Calculated properties

1. Li<sub>2</sub>Sn<sub>5</sub> [P4/mbm]: PBE density of electronic states g(E) within roughly 0.4 eV on either side of the Fermi level 0.361 states/eV per atom
2. Zr<sub>2</sub>TaNbN<sub>4</sub> [Pmm2], hafnium-on-niobium substitution (Hf<sub>Nb</sub>), 1-in-4 replacement: PBEsol density of electronic states g(E) within roughly 0.4 eV on either side of the Fermi level 0.339 states/eV per atom
3. CoNiSi<sub>4</sub> [P4/mmm]: PBE density of electronic states g(E) within roughly 0.4 eV on either side of the Fermi level 0.191 states/eV per atom
4. MgFeB<sub>4</sub> [P6/mmm], lithium-on-magnesium substitution (Li<sub>Mg</sub>), 1-in-4 replacement: PBE density of electronic states g(E) within roughly 0.4 eV on either side of the Fermi level 0.450 states/eV per atom, DOS spin polarization near E<sub>F</sub> -21.24 %, net magnetic moment of the simulation cell (spin only) 8.723 μ_B, largest atomic spin magnetic moment 2.115 μ_B
5. ThIrCd [P-62m]: TPSS density of electronic states g(E) within roughly 0.4 eV on either side of the Fermi level 0.715 states/eV per atom
6. Si<sub>3</sub>CGe<sub>2</sub> [Cm], boron-on-carbon substitution (B<sub>C</sub>) (site 2 of 2), 1-in-6 replacement: PBEsol density of electronic states g(E) within roughly 0.4 eV on either side of the Fermi level 0.096 states/eV per atom
7. LaIrSi3 [I4mm], Pt substituting for Ir, 1 in 5: r2SCAN+SOC density of electronic states g(E) within roughly 0.4 eV on either side of the Fermi level 0.293 states/eV per atom
8. TiMoN2 [P-6], W substituting for Mo (site 1 of 3), 1 in 9: r2SCAN density of electronic states g(E) within roughly 0.4 eV on either side of the Fermi level 0.284 states/eV per atom
9. ordered PtGe<sub>0.5</sub>Si<sub>0.5</sub> [Pm]: PBEsol density of electronic states g(E) within roughly 0.4 eV on either side of the Fermi level 0.266 states/eV per atom
10. Cu<sub>4</sub>In<sub>3</sub>Sn [Pmm2]: r2SCAN density of electronic states g(E) within roughly 0.4 eV on either side of the Fermi level 0.315 states/eV per atom
11. GaAl11 [Amm2], neutral Al vacancy (site 7 of 8), 36-atom cell: LDA density of electronic states g(E) within roughly 0.4 eV on either side of the Fermi level 0.372 states/eV per atom
12. ScTi<sub>3</sub>N<sub>4</sub> [Pm-3m], magnesium-on-titanium substitution (Mg<sub>Ti</sub>), 1-in-12 replacement: PBE density of electronic states g(E) within roughly 0.4 eV on either side of the Fermi level 0.362 states/eV per atom
13. CaCo2As2 [I4/mmm], Cu substituting for Co, 25% Cu: PBEsol density of electronic states g(E) within roughly 0.4 eV on either side of the Fermi level 0.620 states/eV per atom, DOS spin polarization near E<sub>F</sub> -10.05 %, net magnetic moment of the simulation cell (spin only) 2.103 μ_B, largest atomic spin magnetic moment 0.747 μ_B
14. gamma-molybdenum monocarbide [P-6m2], iron-on-molybdenum substitution (Fe<sub>Mo</sub>), 5.56% Fe substitution: PBEsol density of electronic states g(E) within roughly 0.4 eV on either side of the Fermi level 0.240 states/eV per atom
15. Zr<sub>3</sub>MoC<sub>4</sub> [R-3m]: r2SCAN density of electronic states g(E) within roughly 0.4 eV on either side of the Fermi level 0.239 states/eV per atom
16. TiSi<sub>2</sub>TaC<sub>4</sub> [P3m1], lead-on-titanium substitution (Pb<sub>Ti</sub>), 1-in-4 replacement: PBEsol density of electronic states g(E) within roughly 0.4 eV on either side of the Fermi level 0.229 states/eV per atom
17. ReRu [P3m1], platinum-on-ruthenium substitution (Pt<sub>Ru</sub>) (site 3 of 5), 20% Pt substitution: PBE density of electronic states g(E) within roughly 0.4 eV on either side of the Fermi level 0.832 states/eV per atom
18. ordered Ge<sub>1.25</sub>Si<sub>0.75</sub>C [Pm], gallium-on-germanium substitution (Ga<sub>Ge</sub>) (site 2 of 5), 20% Ga substitution: LDA density of electronic states g(E) within roughly 0.4 eV on either side of the Fermi level 0.100 states/eV per atom
19. NbSSe [Pm], bismuth-on-niobium substitution (Bi<sub>Nb</sub>) (next to 2 S and 4 Se), 8.33% Bi substitution: PBE+D3(BJ) density of electronic states g(E) within roughly 0.4 eV on either side of the Fermi level 0.557 states/eV per atom
20. NbMoN2 [P-6m2], neutral C interstitial, 36-atom cell: optB88-vdW density of electronic states g(E) within roughly 0.4 eV on either side of the Fermi level 0.444 states/eV per atom
21. NbW<sub>3</sub>Se<sub>8</sub> [P-6m2]: LDA density of electronic states g(E) within roughly 0.4 eV on either side of the Fermi level 0.243 states/eV per atom
22. Ti2CSi [Pmm2], neutral Ti vacancy (12-fold site), under +0.8% of biaxial strain in the (001) plane (on the ordered crystal's own axes), 32-atom cell: PBEsol density of electronic states g(E) within roughly 0.4 eV on either side of the Fermi level 0.651 states/eV per atom
23. RuCo<sub>5</sub>Al<sub>6</sub> [P4/mmm], neutral aluminum antisite on the cobalt site (Al<sub>Co</sub>) (site 2 of 3), supercell of 24 atoms: PBE density of electronic states g(E) within roughly 0.4 eV on either side of the Fermi level 0.464 states/eV per atom, DOS spin polarization near E<sub>F</sub> 6.83 %, net magnetic moment of the simulation cell (spin only) 0.862 μ_B, largest atomic spin magnetic moment 0.177 μ_B
24. Cs<sub>4</sub>Au<sub>7</sub>Sn<sub>2</sub> [R-3m]: PBEsol density of electronic states g(E) within roughly 0.4 eV on either side of the Fermi level 0.263 states/eV per atom